Calculated properties

| Formula | Symmetry | Case | Method | Electron effective mass [m0] |
|---|---|---|---|---|
| Al6P3As2Sb | C2, No. 5 | +2.4% shear deformation between [010] and [001] | PBEsol | 0.28 |